Calculated properties

| formula | symmetry | theory | unscreened free-carrier plasma energy ħω_p [eV] | lowest bare plasma energy over all polarisations [eV] | first (lowest) plasmon energy [eV] | solar absorptivity of the opaque material [%] | T_vis of a 10 nm film [%] | width of the energy range where the principal components of Re ε differ in sign [eV] |
|---|---|---|---|---|---|---|---|---|
| Ti5Zn4Ga | P4/mmm | DFT (r2SCAN) | 4.30 | 2.95 | 15.12 | 44 | 27 | 0.00 |